First-principles data

[r²SCAN ΔSCF on r²SCAN+rVV10 geometries] a-InGaZnO₄ with OH coverage of 6.9 nm⁻², surface Zn atom (bonded to 3 O, and to N of the adsorbate; 1.2 Å below the adsorbate-free surface's top heavy atom) beside intact adsorbed pyridine, coverage 0.86 per nm² (remark: its lab check passed, but had no case like this; one small patch, and a learned potential made the glass; the surface is metastable, as it has a lower form; a bond of the surface opens): Zn 2p3/2 relative binding energy (substrate line set to zero) = 0.01 eV, Zn 2p3/2 initial-state shift vs. the substrate line = -0.14 eV, final-state term of ΔE_B(Zn 2p3/2) relative to the substrate peak = 0.15 eV
[BEEF-vdW on rev-vdW-DF2 geometries] (101) face of α-cristobalite (SiO₂) bearing 4.9 single silanol groups per square nanometre, ordered monolayer of the silanetriol C11H26O4Si (O-H* + R-Si(OH)3 → O-Si(OH)2R* + H2O, R = 11-hydroxyundecyl), 4.9 molecules per nm², 2 per cell (remark: this kind of calculation missed its lab check; such changes were mostly too negative; the silanes aren't cross-linked): work function change upon coating (vacuum level shift, no band bending) = 1.08 eV
[r²SCAN+rVV10] amorphous HfO₂ with 6.7×10¹⁴ OH/cm², reaction [I]* + HfCp(NMe2)3 → NMe2* + [I]Hf(C5H5)(NMe2)2 (HfCp(NMe2)3 = (cyclopentadienyl)tris(dimethylamido)hafnium) at a full inhibitor layer of iodoethane (bound by EtI → C2H5* + I*; 1.7 per nm²), 1.19 nm² cell (remark: not checked against measurements; one patch of a glass that a learned potential made): final-state energy with products adsorbed, relative to reactants at infinite separation = -0.99 eV
[rev-vdW-DF2] reaction Ru(Me-amd)(CO)* → Ru(CO)* + Me-amd* on Ru(0001), Me-amd: N,N'-dimethylacetamidinate (remark: this method missed its lab check): activation energy from the adsorbed reactant = 0.49 eV